Simulation summary

| Formula | Symmetry | Case | Method | Remark | Result |
|---|---|---|---|---|---|
| zinc-blende Si0.5Ge0.5 | F-43m | Se_Si center, an ordered alloy, charge +1, spin 1/2, about Td symmetry, nucleus: Ge with 4 Si at 2.40 Å, 3.93 Å from the atom with the most spin, mean of 12 alike | DD-PBE0 on HSE06 geometries | the isotropic part lacks core polarization | ⁷³Ge isotropic HF parameter a -1.93 MHz; ⁷³Ge anisotropic hf coupling A_aniso (A∥ = A_iso + 2A_aniso) -0.10 MHz |
| atomic P on the Si/Ti-terminated C54-TiSi2(131) surface | - | a < b < c, areal density 1.4 P nm⁻², lowest-energy site | r²SCAN+rVV10 on rescaled rev-vdW-DF2 geometries | the same calculation in rev-vdW-DF2 missed its lab check on pure metals | adsorption energy of P relative to gas-phase PH3 − 3/2 H2 (negative = exothermic) -1.75 eV |
| non-crystalline In-Ga oxide of metal composition In:Ga = 2:1 | - | In atom (with a share of the trapped electrons; neighbours O at 2.12, 2.19, 2.26, 2.45 and 2.65 Å; nearest metal Ga at 2.79 Å; 1.64 Å from the defect) at an O vacancy (charge 0; the missing O was bonded to 2 In and 1 Ga; nearest metals In at 1.6 Å, Ga at 1.7 Å, In at 2.6 Å, In at 3.3 Å and In at 3.6 Å) | LAK on r²SCAN geometries | such values missed their lab check, which had only other elements; a learned potential made the glass | ¹¹⁵In quadrupolar coupling constant C_Q 268 MHz; EFG asymmetry parameter η 0.01 |
| the reaction SiH4* → SiH3* + H* on Si-terminated CoSi2(111) precovered with 1.8 PF3 per nm² | - | 1.12 nm² cell | harmonic transition-state theory on optB88-vdW//rev-vdW-DF2 | the same calculation in rev-vdW-DF2 missed its lab check on clean surfaces' barriers | log10(kf/s⁻¹) at 200 °C 6.0; log10(kf/s⁻¹) at 300 °C 7.0; log10(kf/s⁻¹) at 400 °C 7.8; log10 of the backward rate constant in site⁻¹ s⁻¹ at 300 °C and unit coverages 3.1; log10 of the reactive uptake coefficient at 300 °C, excluding site blocking by the layer -4.0 |
| As-doped 2H-MoS2 (P63/mmc) with 1.56% of S sites substituted (5.8×10²⁰ cm⁻³) | - | neutral dopants periodically arranged in the layered bulk, cell fixed to the undoped r2SCAN+rVV10 one, spin-orbit interaction omitted | LAK on r²SCAN+rVV10 geometries | not checked against measurements | band velocity at the Fermi surface normalized to the undoped band's (corrected for the dopant array's band folding) 0.96; spectral weight of the band crossing EF after unfolding 89 %; As band character at EF 2.9 %; percentage contribution of the replaced atom to the undoped band at the Fermi level 0.5 % |
| short-circuited Rh/o-Hf0.5Zr0.5O2/Rh heterostructure (polar Pca2_1 phase, all layers (111)-oriented) | - | 6 cation planes thick, ordered alloy, fcc Rh strained to fit the film, abrupt single-domain model, polarization counted from cubic fluorite, with 1/2 O added for each outermost cation at its top interface | TASK on r²SCAN+rVV10 geometries | not checked against measurements | ΦBn(P↑) − ΦBn(P↓), averaged over both interfaces 0.09 eV |
| alpha-Al2O3 | - | F_O-N_O complex, charge -1, spin 1/2, about C1 symmetry, nucleus: Al with 5 O at 1.87 to 2.11 Å, with the most spin | PBEsol on HSE06 geometries | this charge is never the stable one; the isotropic part lacks core polarization | isotropic component of the aluminum-27 hyperfine interaction 1263 MHz; ²⁷Al anisotropic hyperfine constant b (A∥ = a + 2b) 24.5 MHz |
| β-Si3N4(0001) with respective NH2 and NH surface densities of 6.0 and 6.0 nm⁻² | - | reaction N-SiH2(NHtBu)* + NH2 → N-SiH(NHtBu)* + NH3 (hydrogen abstraction by a radical; following N-H* + SiH2(NHtBu)2 → N-SiH2(NHtBu)* + tBuNH2; the grafted Si is bonded to one NH of the surface), in-plane supercell area of 1.50 nm² | r²SCAN+rVV10 | not checked against measurements; no other adsorption site was searched | reactant Ead (negative for exothermic adsorption) -0.30 eV |
| hydroxyl-terminated monoclinic HfO2(-111) with 2.3 terminal and 2.3 bridged OH per nm² | - | band of the O-H stretch of hydrogen-bonded OH bonded to two Hf (2 modes per cell) at the reacting site before the step O-H* + SiCl4 → O-SiCl3* + HCl, in-plane cell area of 1.3 nm² | rev-vdW-DF2 | - | d_avg of the bonds involved in the stretching mode 1.012 Å |
| Cl substituting for Si at the metastable form of the coincidence interface of C54 TiSi2(001) with N-terminated TiN(111) | - | substituting on the most open Si site, one solute atom per 1.38 nm², matched at 7:19 surface cells, rotated by 4.2°, TiN strained by -3.1% and -3.6%, with a the shortest axis and c the longest | r2SCAN meta-GGA | not checked against measurements; an idealized interface, with no sites tried inside the TiN; the clean interface may be only metastable | segregation energy relative to a substitutional site in bulk TiSi2 (negative = favorable segregation) -1.39 eV |
| reactant-side complex (gas-phase protolysis, MoOCl3F + HF → MoOCl2F2 + HCl) | - | spin singlet | PW6B95-D3(BJ)//ωB97X-D3(BJ) | not checked against measurements | enthalpy relative to the separated reactants at 298 K -25.9 kJ mol⁻¹ |
| Ru atom inserted into amorphous ZrSiO4 | - | in charge state -1, EF = (E_VBM + E_CBM)/2, averaged over the most favourable site per cell | DD-PBE0 on r²SCAN geometries | not checked against measurements; a learned potential made the glass | solution energy relative to a free Ru atom -0.32 eV |
| N on O's site near the interface of amorphous SiO2 on amorphous InGaZnO4 | - | 1.3 Å into the amorphous SiO2 from interface 1, at a site bonded to 2 Si + 1 Zn, Fermi level at the VBM of amorphous InGaZnO4, against N2 molecules and O2 molecules | r2SCAN meta-GGA | one site in one model; not checked against measurements | formation energy (q = +1) 4.96 eV; formation energy (q = 0) 4.88 eV; formation energy (q = -1) 5.98 eV |
| short-circuited Mo(110)/wurtzite Al0.67Sc0.33N(0001)/Mo(110) capacitor | - | 8 cation planes thick, ordered alloy with zigzag chains of the rarer cation, bcc Mo strained to fit the film, abrupt single-domain model, with 1/3 N added for each outermost cation at its top interface, polarized toward the top interface | PBEsol on r²SCAN+rVV10 geometries | the same calculation in HSE06 missed its lab check | EC − EF at the interface that the polarisation points away from 0.81 eV; electron Schottky barrier height with polarization pointing toward the interface 1.30 eV; hole barrier height for polarization directed away from the interface 2.05 eV; depth of the valence-band maximum below the electrode Fermi level (P toward the interface) 1.56 eV |
| bixbyite In2O3 | - | As_O center, total spin moment of 0 μB in the +3 charge state and 1 μB in the +2 charge state, with a metastable structure in the +3 charge state | HSE06 hybrid DFT | it has rearranged away from the named sites; one charge is never the lowest (negative U) | total mass-weighted distortion ΔQ (+3/+2) 6.91 amu^½ Å; ΔR_max between charge states +3 and +2 1.05 Å |
| N adsorbed on clean Mo(211), coverage 8.3 nm⁻² | - | reaction N(g) → N(surface), surface area of 0.97 nm² per cell | RPBE//r²SCAN+rVV10 | r2SCAN+rVV10 missed its lab check; a rebuilt layer, which a real surface needn't reach; r2SCAN+rVV10's magnetism here may be an artefact | average reaction energy from zero to this coverage -6.21 eV |
| the reaction SiHCl3* → SiCl3* + H* on Si-terminated Mo3Si(110) precovered with 11.8 N per nm² | - | 1.35 nm² cell | RPBE//rev-vdW-DF2 | the surface itself rearranges; the layer rearranges into a lower form than its reference; the layer rearranges into a higher form than its reference, and a lower one may exist; the layer has a lower arrangement that the search missed; counts from the reactant's rearranged layer; may include a further rebuilding of the surface | transition-state energy relative to the separately adsorbed products 1.98 eV |
| non-crystalline In-Ga oxide of metal composition In:Ga = 1:5 | - | 12 O atoms (those within 4 Å of the defect) at an O vacancy (charge +2; the missing O was bonded to 1 In and 2 Ga; nearest metals Ga at 2.1 Å, In at 2.3 Å, Ga at 3.1 Å, Ga at 3.5 Å and In at 3.6 Å) | r2SCAN meta-GGA | not checked against measurements; a learned potential made the glass; without the cell's charged background, about 0.2 eV higher per unit of positive charge | mean initial-state ΔEB(O 1s) relative to the same atoms with no defect 0.36 eV |
| BiSbTe3 | P2/m | Pb_Sb center, ordered alloy, under the most favorable growth conditions for the defect, Δμ_Pb = -0.97 eV and Δμ_Sb = -0.33 eV relative to the elemental phases | r²SCAN+rVV10 with HSE06 band edges | an unsure finite-size correction; not checked against measurements | defect formation energy at the valence band maximum (q = -1) 0.28 eV; midgap formation energy -0.02 eV |
| wurtzite GaN | P63mc | Fe_Ga-Zn_Ga complex, ground-state configuration in each charge state | r2SCAN meta-GGA | not checked against measurements | P_min (q = -1, EF at VBM), lowest principal value of the elastic dipole tensor Pij (P > 0 for expansion) 2.2 eV; elastic dipole tensor, middle principal component, q = -1, EF at VBM, positive if the defect expands the lattice 2.2 eV; P_max(q = -1, EF = E_VBM), largest eigenvalue of the elastic dipole tensor (positive = expansion) 4.5 eV |
| Si4O5N2-on-silicon system with (001) substrate orientation | - | N atom (bonded to 1 B at 1.51 Å and 2 Si at 1.74 to 1.77 Å; bonded to the added B; 2.8 Å into the amorphous Si4O5N2 from the interface) at a Si dangling bond (backed by two N and one O) with B in place of the Si (charge 0; 4.0 Å into the amorphous Si4O5N2 from the interface) in a stack | HSE06 hybrid DFT | one small model of the interface | ground-state IAO charge of N -0.92 e |
| Nb_2/O-TiN(111) (full O layer on the next N sites) | - | most stable isomer not lying flat on the surface | r²SCAN+rVV10 | the program warned about an electronic state; an idealized termination | d_min(Nb-Nb) in the cluster 2.25 Å; shortest bond length to surface O 2.07 Å; net Bader charge of the cluster 1.39 e; Σm_Hirshfeld over the cluster atoms (spin only) 2.4 Bohr magnetons; E_adh (vs. isolated cluster at its as-adsorbed geometry, positive if bound) 3.70 eV |
| (101)-oriented alpha-cristobalite SiO2 with 4.9 Q3 Si-OH surface sites per nm² | - | band of the torsion of NH2 bonded to Hf (mixed with the bend of OH bonded to Hf and Si; one mode per cell) at the reacting site after the step O-HfBr3* + NH3 → O-HfBr2(NH2)* + HBr (earlier: HfBr4 binds at O-H and loses Br as HBr), in-plane cell area of 1.6 nm² | HSE06-D3(BJ) | such values missed their lab check in r2SCAN+rVV10; the product may have lower forms; less sure, as it couples to atoms that were held | harm. freq. 427 cm⁻¹ |
| amorphous TiSi2O6 network | - | one Kr atom, at one cell's bottleneck, in a ring of 4 Ti, 4 Si and 8 O atoms, centred 1.81 Å from the nearest atom of the undisturbed glass, closest contact Kr to O 2.78 Å | r²SCAN+rVV10 | not checked against measurements; a learned potential made the glass; bonds of the glass change | permeation barrier (highest point on the lowest-barrier path through the glass, relative to the free gas) 2.00 eV; activation energy for diffusion, from the most stable site to the top of the easiest path through the glass 2.31 eV; ΔE_ZPE for the barrier to permeation 0.02 eV |
| H(ads) on Rh(211) predosed with C to 5.6 atoms per nm² | - | in-plane cell area 1.07 nm² | rev-vdW-DF2 | this method missed its lab check on clean surfaces; the layer rearranges into a lower form than its reference | E_f [reference species: H2(g)] -0.53 eV; change in E_ads with respect to the pristine surface (positive = less strongly bound) 0.03 eV |
| amorphous InGaZnO4 surface carrying 6.9 × 10¹⁴ OH/cm² | - | gain peak (mostly the O-H stretch of weakly hydrogen-bonded OH bonded to Ga and In) in the infrared difference spectrum (after less before, reacting groups only, field normal to the surface, 20 cm-1 line width) of the step O-SiH2(NEt2)* + H2O → O-SiH2(OH)* + HNEt2 (earlier: SiH2(NEt2)2 binds at O-H and loses NEt2 as HNEt2), in-plane cell area of 1.2 nm² | r²SCAN+rVV10 | such values missed their lab check in r2SCAN+rVV10; one small patch, and a learned potential made the glass; the product may have lower forms | harm. freq. 3697 cm⁻¹ |
| hydrogen-terminated 4H-SiC(0001) with one Si-H bond per top-layer Si atom | - | etch step (*C)Si(OH)3 + H2O(g) + H2O(g) → *CH + H2O(g) + Si(OH)4(g) (H2O breaking the last Si-C back bond, with a second H2O as the proton's relay; once the site has reacted with 2 H2O), simulation cell of 0.98 nm² | r²SCAN+rVV10 | may include the relief of strain in an etched pit; on the hexagonally stacked one of this polytype's two terraces; other bonds change too | ZPE(separated products) − ZPE(separated reactants) 0.05 eV |
| amorphous In-Ga-Zn oxide (In:Ga:Zn = 4:1:1) | - | Zn atom (bonded to 4 O; 3.11 Å from the defect) at an O vacancy (charge 0; the missing O was bonded to 2 In and 1 Ga; nearest metals In at 1.3 Å, In at 1.9 Å, Ga at 2.6 Å, Zn at 3.1 Å and In at 3.9 Å) | r2SCAN meta-GGA | such values missed their lab check; a learned potential made the glass | C_Q (e²qQ/h) of ⁶⁷Zn -28.5 MHz; EFG asymmetry parameter η 0.41 |
| HfZrO4 | Pc | C on O's site next to La on Zr's site, polar orthorhombic phase, Hf and Zr in alternate (001) planes, charge -1, on the O site with 2 Hf at 2.13 to 2.25 Å and 2 Zr at 2.13 to 2.26 Å | r2SCAN meta-GGA | - | ⟨q_Bader⟩ over 2 O atoms at 2.4 Å from the defect centre -1.33 e; atoms-in-molecules (AIM) charge of one hafnium atom 2.6 Å from the defect's center 2.48 e; atoms-in-molecules (AIM) charge of one zirconium atom 2.6 Å from the defect's center 2.49 e; atoms-in-molecules (AIM) charge of one oxygen atom 2.7 Å from the defect's center -1.36 e; Bader charge of one O atom 2.8 Å from the defect center (lower value of the 2 types at that distance) -1.31 e; Bader charge of one O atom 2.8 Å from the defect center (higher value of the 2 types at that distance) -1.20 e |
| amorphous In-Ga-Zn oxide (In:Ga:Zn = 2:3:1) | - | O atom (bonded to 4 In; 2.39 Å from the defect) at interstitial H (charge -1; as H on metal; nearest metals In at 1.9 Å, In at 2.0 Å, Ga at 2.7 Å, In at 3.1 Å and Zn at 3.2 Å) | HSE06 on r²SCAN geometries | such values missed their lab check; a learned potential made the glass; usually not the lowest form at this charge; includes a lasting rearrangement of the glass | ¹⁷O quadrupole coupling constant (C_Q) -2.07 MHz |
| HfF4(100) | - | ligand transfer F* + HI → I* + HF, which hands I to a top Hf atom (originally bonded to 6 F), 1.52 nm² cell | RPBE//r²SCAN+rVV10 | r2SCAN+rVV10 missed its lab check on barriers; a lower path may exist | intrinsic barrier from the adsorbed state 0.45 eV; ETS relative to the separated reactants 0.68 eV; energy barrier of the back reaction from the adsorbed products 0.07 eV; effective barrier including desorption, defined as the largest rise from any state to a later state 0.68 eV |
| perovskite cell of 8 BaTiO3 units with co-substitution of 1 Ba by Y and 1 Ti by Al | - | single SQS, relaxed to zero stress | r²SCAN+rVV10 | not checked against measurements | E − 0.875 E(perovskite BaTiO3) − 0.125 E(perovskite YAlO3) 199.6 meV per formula unit |